Simulation summary

Task: estimate the r²SCAN result for Zr2Pt2GaBi [I-42d].
Answer: electron effective mass m* 0.84 m_0